Calculated properties

1. amorphous SiO2 surface model (OH coverage = 4.1 nm⁻²), band of the Hf-Cl stretch of Cl bonded to Hf (one mode per cell) at the reacting site before the step (O)2HfCl2* + H2O → (O)2HfCl(OH)* + HCl (earlier: HfCl4 binds at O-H and loses Cl as HCl, then the grafted group loses Cl as HCl to another O-H), 1.5 nm² cell: rev-vdW-DF2 (remark: such values missed their lab check in r2SCAN+rVV10; one small patch, and a learned potential made the glass; less sure, as it couples to atoms that were held) ω_harm 387 cm⁻¹
2. CH3CH(CH3)NCCH2* → CH3C(CH3)NCCH2* + H*, Al/Cu-terminated η2-CuAl(001), axes b < c < a: RPBE//rev-vdW-DF2 (remark: not checked against measurements) ΔE_rxn (species adsorbed separately) 0.70 eV